{"compound": "ordered Zr0.25Ti0.75N", "space_group": "Cmmm, no. 65", "method": "r²SCAN", "phonon-limited resistivity along the most conductive direction at 300 K [uOhm cm]": 20.20}
{"compound": "VFeCo4Ga2", "space_group": "I41/amd, no. 141", "method": "r²SCAN", "cell volume per atom [Å³/atom]": 12}
{"compound": "Na2AsTe3", "space_group": "P21/c, no. 14", "method": "HSE", "calculated bandgap [eV]": 1.3}
{"compound": "BaPd2SbAs", "space_group": "I4/mmm, no. 139", "method": "r²SCAN", "ΔE_f [eV/atom]": -0.9}
{"compound": "W2Si", "space_group": "I4/mcm, no. 140", "method": "r²SCAN", "density [g/cm3]": 15.22, "E_compound − E_competing phases [meV per atom]": 22, "atomization energy per atom [eV/atom]": 7.01, "N(E_F) [per eV per atom]": 0.54}
{"compound": "monazite-type lanthanum arsenate", "method": "HSE", "calculated bandgap [eV]": 6.4}
{"compound": "TaNi5Zn2", "space_group": "I4/mmm, no. 139", "method": "r²SCAN", "net spin moment [μ_B/atom]": 0.0}
{"compound": "Sc2AgHg", "space_group": "Fm-3m, no. 225", "method": "r²SCAN+rVV10", "calculated bandgap [eV]": 0.0}
{"compound": "ScAlB3", "space_group": "R-3m, no. 166", "method": "r²SCAN", "density [g/cm3]": 3.39, "E_compound − E_competing phases [meV per atom]": 70, "atomization energy per atom [eV/atom]": 5.78, "N(E_F) [per eV per atom]": 0.21}
{"compound": "ordered Ga0.5Al0.5N", "space_group": "Pmc21, no. 26", "system": "(120) slab", "method": "r²SCAN", "specific surface energy [J/m²]": 2.2}
{"compound": "FeIr3", "space_group": "Pm-3m, no. 221", "system": "(110) slab", "method": "r²SCAN", "specific surface energy [J/m²]": 2.7}
{"compound": "Cs2SrP2O7", "space_group": "C2/c", "system": "(111) surface", "method": "r²SCAN+rVV10", "specific surface energy [J/m²]": 0.6}
{"compound": "In2Sn3Bi2", "space_group": "Pnnm, no. 58", "method": "r²SCAN+rVV10, from the Fermi surface", "mean plasma energy ħω_p [eV]": 5.16}
{"compound": "sodium antimonide", "space_group": "P63/mmc, no. 194", "experiment": "band gap 1.1 eV (α), density 2.67 g/cm³ (hexagonal, calculated from crystal structure)", "method": "HSE06+D3", "calculated E_g (direct) [eV]": 1.29, "density [g/cm3]": 2.98, "E_compound − E_competing phases [meV per atom]": 23}
{"compound": "ScInO3", "space_group": "P63cm, no. 185", "method": "r²SCAN", "shear elastic modulus [GPa]": 55, "Young's modulus E [GPa]": 148}
{"compound": "RbPt2Se3", "space_group": "R-3m", "method": "HSE", "lattice thermal conductivity along the a axis at 300 K from the Boltzmann transport equation with HSE06 [W m⁻¹ K⁻¹]": 2.99, "phononic thermal conductivity κ_ph parallel to the crystallographic b axis at 300 K from the BTE at the HSE06 level [W m⁻¹ K⁻¹]": 2.99, "c-axis κ_l at T = 300 K obtained by solving the BTE at the HSE06 level [W m⁻¹ K⁻¹]": 0.35, "phonon mean free path at 50% cumulative lattice thermal conductivity at 300 K (BTE, HSE06) [nm]": 14.0, "Tr(κ_L)/3 of the isotope-pure crystal at 300 K from the phonon Boltzmann equation with HSE06 [W m⁻¹ K⁻¹]": 2.21, "HSE06-BTE ratio of four-phonon to total scattering for heat-conducting modes at T = 300 K [%]": 13.9}